LAK on r2SCAN geometries predicts that an O atom (bonded to 1 Ga and 3 Zn; 3.05 Å from the defect) at an O vacancy (charge 0; the missing O was bonded to 1 In, 1 Ga and 2 Zn; nearest metals Zn at 1.6 Å, Zn at 1.7 Å, In at 2.2 Å, Ga at 2.4 Å and Zn at 2.8 Å) in a-InGaZnO (In:Ga:Zn = 1:3:6) (remark: such values missed their lab check; a learned potential made the glass) has a ¹⁷O QCC (C_Q) of 3.46 MHz.
r²SCAN gives an O atom (bonded to 1 Ga and 3 Zn; 3.40 Å from the defect) at an O vacancy holding one H (charge -1; as H on metal; the missing O was bonded to 2 In and 2 Zn; nearest metals In at 2.0 Å, Zn at 2.0 Å, In at 2.1 Å, Zn at 2.3 Å and Ga at 3.4 Å) in a-InGaZnO (In:Ga:Zn = 2:1:2) (remark: such values missed their lab check; a learned potential made the glass; it may ionize in a larger cell; metals trap two of the electrons, and in HSE06 such forms are almost never as stable as charge +1) a ¹⁷O QCC (C_Q) of -1.54 MHz and an electric-field-gradient (EFG) asymmetry η of 0.37.
HSE06 on r2SCAN geometries predicts that an O atom (bonded to 2 In, 1 Ga and 1 Zn; 3.09 Å from the defect) at an O vacancy (charge 0; the missing O was bonded to 1 In, 2 Ga and 1 Zn; nearest metals Ga at 1.5 Å, Zn at 1.8 Å, In at 2.3 Å, Ga at 2.8 Å and Zn at 3.1 Å) in a-InGaZnO (In:Ga:Zn = 1:4:1) (remark: such values missed their lab check; a learned potential made the glass) has a ¹⁷O QCC (C_Q) of 1.27 MHz.
LAK on r2SCAN geometries predicts that an O atom (bonded to 2 In, 1 Ga and 1 Zn; to 1 In, 1 Ga and 1 Zn without the defect; 3.05 Å from the defect) at an O vacancy holding one H (charge -1; as H on metal; the missing O was bonded to 2 In and 1 Ga; nearest metals Zn at 1.6 Å, Ga at 1.7 Å, In at 2.3 Å, In at 2.5 Å and In at 3.7 Å) in a-InGaZnO (In:Ga:Zn = 1:2:1) (remark: such values missed their lab check; a learned potential made the glass; metals trap two of the electrons, and in HSE06 such forms are almost never as stable as charge +1) has a ¹⁷O QCC (C_Q) of 2.59 MHz.
LAK on r2SCAN geometries gives an O atom (bonded to 3 In and 1 Ga; 2.75 Å from the defect) at an O vacancy holding two H (charge +2; as one H on metal and a hydroxyl; the missing O was bonded to 3 In and 1 Ga; nearest metals In at 2.1 Å, In at 2.2 Å, Ga at 2.4 Å, In at 2.4 Å and Ga at 3.7 Å) in a-InGaZnO (In:Ga:Zn = 3:2:1) (remark: such values missed their lab check; a learned potential made the glass) a ¹⁷O QCC (C_Q) of -1.44 MHz.
HSE06 on r2SCAN geometries predicts that an O atom (of a hydroxyl; neighbours Zn at 1.98 Å (which has 4 O), Zn at 2.12 Å (4 O), Zn at 2.25 Å (3 O); H at 0.994 Å; 0.99 Å from the defect) at interstitial H (charge -1; as a hydroxyl; nearest metals Zn at 2.5 Å, Zn at 2.5 Å, Zn at 2.8 Å, Zn at 2.9 Å and Ga at 3.0 Å) in amorphous Ga-Zn mixed oxide with a molar Ga-to-Zn ratio of 1:5 (remark: such values missed their lab check; a learned potential made the glass; metals trap two of the electrons, and in HSE06 such forms are almost never as stable as charge +1; includes a lasting rearrangement of the glass) has a ¹⁷O QCC (C_Q) of -4.23 MHz and an electric-field-gradient (EFG) asymmetry η of 0.43.
LAK on r2SCAN geometries predicts that an O atom (bonded to 1 In, 1 Ga and 2 Zn; 3.61 Å from the defect) at interstitial H (charge -1; as H on metal; nearest metals In at 1.8 Å, Zn at 2.4 Å, Zn at 2.5 Å, In at 2.8 Å and Zn at 3.0 Å) in a-InGaZnO (In:Ga:Zn = 2:1:3) (remark: such values missed their lab check; a learned potential made the glass; usually not the lowest form at this charge) has a ¹⁷O QCC (C_Q) of -2.67 MHz.
HSE06 on r2SCAN geometries predicts that an O atom (bonded to 3 In and 1 Zn; 3.25 Å from the defect) at interstitial H (charge +1; as a hydroxyl; nearest metals Zn at 2.4 Å, Zn at 2.4 Å, Zn at 2.5 Å, Zn at 2.6 Å and In at 2.8 Å) in amorphous In-Zn mixed oxide with a molar In-to-Zn ratio of 1:2 (remark: such values missed their lab check; a learned potential made the glass) has a ¹⁷O QCC (C_Q) of -2.31 MHz.
HSE06 on r2SCAN geometries predicts that an O atom (bonded to 3 In and 1 Ga; 3.83 Å from the defect) at an O vacancy (charge +2; the missing O was bonded to 3 In; nearest metals In at 2.3 Å, In at 2.6 Å, Ga at 2.9 Å, In at 3.3 Å and Ga at 3.4 Å) in amorphous In-Ga oxide (In:Ga = 2:1) (remark: such values missed their lab check; a learned potential made the glass; the sign means little, as η is near 1) has a ¹⁷O QCC (C_Q) of -2.30 MHz.
LAK on r2SCAN geometries predicts that an O atom (bonded to 1 Ga and 3 Zn; 3.26 Å from the defect) at interstitial H (charge -1; as a hydroxyl; nearest metals Ga at 2.6 Å, In at 2.7 Å, In at 2.7 Å, Zn at 2.8 Å and Zn at 2.8 Å) in a-InGaZnO (In:Ga:Zn = 3:1:2) (remark: such values missed their lab check; a learned potential made the glass; metals trap two of the electrons, and in HSE06 such forms are almost never as stable as charge +1; includes a lasting rearrangement of the glass) has a ¹⁷O QCC (C_Q) of -3.28 MHz.
r²SCAN predicts that an O atom (bonded to 2 In and 1 Ga at 1.86 to 2.18 Å) (the higher in coupling of 2 such) in amorphous In-Ga-Zn oxide (In:Ga:Zn = 3:1:1) (defect-free, quenched sample 5) (remark: such values missed their lab check; a learned potential made the glass) has a ¹⁷O QCC (C_Q) of 4.96 MHz and an electric-field-gradient (EFG) asymmetry η of 0.33.
HSE06 on r2SCAN geometries predicts that an O atom (bonded to 3 Ga at 1.85 to 1.87 Å) in amorphous Ga-Zn mixed oxide with a molar Ga-to-Zn ratio of 5:1 (defect-free, melt-quenched sample 8) (remark: such values missed their lab check; a learned potential made the glass) has a ¹⁷O QCC (C_Q) of 6.22 MHz.
LAK on r2SCAN geometries gives an O atom (neighbours Ga at 1.80 Å (which has 4 O), Ga at 1.84 Å (4 O), Ga at 2.10 Å (5 O); 2.5 Å from the defect) at an O vacancy (charge 0; the missing O was bonded to 4 Ga; nearest metals Ga at 1.2 Å, Ga at 1.7 Å, Ga at 2.2 Å, Ga at 2.5 Å and Ga at 3.5 Å) in amorphous Ga$_2$O$_3$ (a-Ga$_2$O$_3$) (remark: such values missed their lab check; a learned potential made the glass) a ¹⁷O QCC (C_Q) of -5.47 MHz and an electric-field-gradient (EFG) asymmetry η of 0.81.
HSE06 on r2SCAN geometries gives an O atom (bonded to 3 In at 2.03 to 2.15 Å) in amorphous In-Zn oxide (In:Zn = 5:1) (defect-free, quenched sample 3) (remark: such values missed their lab check; a learned potential made the glass) a ¹⁷O QCC (C_Q) of 5.56 MHz.
r²SCAN predicts that an O atom (bonded to 3 In and 1 Ga at 1.96 to 2.27 Å) in a-InGaZnO (In:Ga:Zn = 4:1:1) (defect-free, melt-quenched sample 5) (remark: such values missed their lab check; a learned potential made the glass) has a ¹⁷O QCC (C_Q) of -2.11 MHz and an electric-field-gradient (EFG) asymmetry η of 0.58.
r²SCAN predicts that an O atom (bonded to 1 In and 2 Ga; 3.16 Å from the defect) at an O vacancy holding one H (charge -1; as H on metal; the missing O was bonded to 3 In and 1 Zn; nearest metals Zn at 1.7 Å, In at 1.9 Å, In at 2.0 Å, In at 2.4 Å and Ga at 3.7 Å) in a-InGaZnO (In:Ga:Zn = 2:1:1) (remark: such values missed their lab check; a learned potential made the glass; it may ionize in a larger cell; metals trap two of the electrons, and in HSE06 such forms are almost never as stable as charge +1) has a ¹⁷O QCC (C_Q) of 4.53 MHz and an electric-field-gradient (EFG) asymmetry η of 0.88.
HSE06 on r2SCAN geometries gives an O atom (bonded to 2 In and 1 Ga; 3.91 Å from the defect) at interstitial H (charge +1; as a hydroxyl; nearest metals Ga at 2.4 Å, Ga at 2.7 Å, In at 2.8 Å, In at 2.8 Å and In at 2.8 Å) in amorphous In-Ga mixed oxide with a molar In-to-Ga ratio of 1:1 (remark: such values missed their lab check; a learned potential made the glass) a ¹⁷O QCC (C_Q) of 4.86 MHz.
r²SCAN gives an O atom (bonded to 4 Zn; 3.13 Å from the defect) at an O vacancy (charge +2; the missing O was bonded to 1 In and 2 Zn; nearest metals In at 2.1 Å, Zn at 2.3 Å, Zn at 2.4 Å, Zn at 3.1 Å and Zn at 3.1 Å) in amorphous In-Zn oxide (In:Zn = 1:5) (remark: such values missed their lab check; a learned potential made the glass) a ¹⁷O QCC (C_Q) of -3.01 MHz and an electric-field-gradient (EFG) asymmetry η of 0.77.
HSE06 on r2SCAN geometries gives an O atom (bonded to 2 In and 1 Ga; 2.81 Å from the defect) at an O vacancy holding one H (charge -1; as H on metal; the missing O was bonded to 2 In, 1 Ga and 1 Zn; nearest metals In at 2.1 Å, Zn at 2.1 Å, Ga at 2.3 Å, In at 2.9 Å and Ga at 3.4 Å) in a-InGaZnO (In:Ga:Zn = 2:3:1) (remark: such values missed their lab check; a learned potential made the glass; it may ionize in a larger cell; metals trap two of the electrons, and in HSE06 such forms are almost never as stable as charge +1) a ¹⁷O QCC (C_Q) of 5.57 MHz.
HSE06 on r2SCAN geometries gives an O atom (bonded to 3 In and 1 Ga; 3.73 Å from the defect) at an O vacancy with one H 3.2 Å away (charge -1; as H on metal; the missing O was bonded to 4 In; the metals nearest to the vacant site are In at 1.8 Å, In at 1.8 Å, In at 2.4 Å, In at 3.8 Å and In at 3.8 Å) in amorphous In-Ga mixed oxide with a molar In-to-Ga ratio of 3:1 (remark: such values missed their lab check; a learned potential made the glass; metals trap two of the electrons, and in HSE06 such forms are almost never as stable as charge +1) a ¹⁷O QCC (C_Q) of 4.02 MHz.
r²SCAN gives an O atom (bonded to 3 In and 1 Ga at 2.11 to 2.19 Å) in amorphous In-Ga mixed oxide with a molar In-to-Ga ratio of 1:2 (defect-free, melt-quenched sample 5) (remark: such values missed their lab check; a learned potential made the glass) a ¹⁷O QCC (C_Q) of 2.55 MHz and an electric-field-gradient (EFG) asymmetry η of 0.38.
LAK on r2SCAN geometries predicts that an O atom (bonded to 3 In; to 4 In without the defect; 3.64 Å from the defect) at an O vacancy with one H 2.5 Å away (charge -1; as H on metal; the missing O was bonded to 3 In; the metals nearest to the vacant site are In at 1.7 Å, In at 2.0 Å, In at 2.5 Å, In at 3.3 Å and In at 4.0 Å) in amorphous In$_2$O$_3$ (a-In$_2$O$_3$) (remark: such values missed their lab check; a learned potential made the glass; it may ionize in a larger cell; metals trap two of the electrons, and in HSE06 such forms are almost never as stable as charge +1; the sign means little, as η is near 1) has a ¹⁷O QCC (C_Q) of 3.24 MHz.
r²SCAN predicts that an O atom (bonded to 4 In at 2.12 to 2.38 Å) in amorphous In-Zn mixed oxide with a molar In-to-Zn ratio of 2:1 (defect-free, melt-quenched sample 5) (remark: such values missed their lab check; a learned potential made the glass) has a ¹⁷O QCC (C_Q) of 2.57 MHz and an electric-field-gradient (EFG) asymmetry η of 0.41.
r²SCAN gives an O atom (bonded to 2 Ga and 1 Zn; 2.77 Å from the defect) at interstitial H (charge -1; as a hydroxyl; nearest metals Zn at 2.2 Å, Zn at 2.5 Å, Ga at 2.5 Å, Ga at 2.7 Å and Ga at 2.7 Å) in amorphous Ga-Zn mixed oxide with a molar Ga-to-Zn ratio of 2:1 (remark: such values missed their lab check; a learned potential made the glass; the structure isn't a minimum in HSE06; metals trap two of the electrons; includes a lasting rearrangement of the glass) a ¹⁷O QCC (C_Q) of -4.07 MHz and an electric-field-gradient (EFG) asymmetry η of 0.73.
LAK on r2SCAN geometries gives an O atom (bonded to 2 Ga and 1 Zn; 4.00 Å from the defect) at interstitial H (charge -1; as H on metal; nearest metals Ga at 1.5 Å, Zn at 2.1 Å, Ga at 2.7 Å, Zn at 2.9 Å and Ga at 3.1 Å) in amorphous Ga-Zn mixed oxide with a molar Ga-to-Zn ratio of 1:1 (remark: such values missed their lab check; a learned potential made the glass; usually not the lowest form at this charge; includes a lasting rearrangement of the glass) a ¹⁷O QCC (C_Q) of 5.10 MHz.
LAK on r2SCAN geometries predicts that an O atom (bonded to 1 In and 2 Ga; 2.82 Å from the defect) at an O vacancy (charge +2; the missing O was bonded to 1 In and 2 Ga; nearest metals Ga at 2.5 Å, In at 2.7 Å, In at 3.4 Å, Ga at 3.6 Å and Ga at 3.7 Å) in amorphous In-Ga mixed oxide with a molar In-to-Ga ratio of 1:5 (remark: such values missed their lab check; a learned potential made the glass; includes a lasting rearrangement of the glass) has a ¹⁷O QCC (C_Q) of 4.85 MHz.
LAK on r2SCAN geometries predicts that an O atom (bonded to 1 Ga and 2 Zn; 3.58 Å from the defect) at interstitial H (charge -1; as H on metal; nearest metals Ga at 1.7 Å, Zn at 1.7 Å, Zn at 2.7 Å, Ga at 3.3 Å and Ga at 3.3 Å) in amorphous InGaZnO4 (remark: such values missed their lab check; a learned potential made the glass; usually not the lowest form at this charge; includes a lasting rearrangement of the glass) has a ¹⁷O QCC (C_Q) of 5.10 MHz.
LAK on r2SCAN geometries predicts that an O atom (bonded to 1 In and 3 Zn; 3.78 Å from the defect) at an O vacancy (charge 0; the missing O was bonded to 1 In and 3 Zn; nearest metals In at 1.9 Å, Zn at 2.0 Å, Zn at 2.3 Å, Zn at 2.4 Å and In at 2.9 Å) in amorphous In-Zn oxide (In:Zn = 1:1) (remark: such values missed their lab check; a learned potential made the glass; it may ionize in a larger cell) has a ¹⁷O QCC (C_Q) of 1.81 MHz.
LAK on r2SCAN geometries gives an O atom (neighbours In at 2.14 Å (which has 5 O), In at 2.15 Å (5 O), In at 2.26 Å (6 O), In at 2.40 Å (5 O); 2.37 Å from the defect) at an O vacancy (charge +2; the missing O was bonded to 4 In; nearest metals In at 2.1 Å, In at 2.2 Å, In at 2.5 Å, In at 2.6 Å and Zn at 3.4 Å) in a-InGaZnO (In:Ga:Zn = 10:1:1) (remark: such values missed their lab check; a learned potential made the glass) a ¹⁷O QCC (C_Q) of 4.05 MHz and an electric-field-gradient (EFG) asymmetry η of 0.27.
HSE06 on r2SCAN geometries predicts that an O atom (bonded to 2 Ga and 1 Zn; 3.06 Å from the defect) (the higher in coupling of 2 such) at interstitial H (charge +1; as a hydroxyl; nearest metals Zn at 2.4 Å, Zn at 2.5 Å, Ga at 2.6 Å, Zn at 2.7 Å and Ga at 3.4 Å) in amorphous Ga-Zn oxide (Ga:Zn = 1:2) (remark: such values missed their lab check; a learned potential made the glass; includes a lasting rearrangement of the glass) has a ¹⁷O QCC (C_Q) of 6.52 MHz.